{"compound": "InGaZnO4", "space_group": "P2/m", "system": "Li–vacancy defect pair (LiZn–VO), Ga and Zn ordered in rows, charge -1, on the O site with 1 Zn at 1.98 Å and 3 In at 2.15 to 2.17 Å, atom: In with 5 O at 2.22 to 2.27 Å, 2.0 Å from the defect", "method": "HSE06 ΔSCF on r2SCAN geometries", "remark": "such values missed their lab check, which had only other elements", "In 3d XPS chemical shift vs. the equivalent site in the defect-free crystal [eV]": -0.61, "In 3d core-level binding energy shift relative to the average over In sites in the perfect crystal [eV]": -0.59}